Computed values

HISS gives EuNi2Ga (No. 194) a calculated band gap of 0.0 eV.

r²SCAN gives MgCd2Zn2O5 (No. 21) (remark: doubtful) a harmonic average of the effective mass of holes over crystal directions of 2.406 m₀.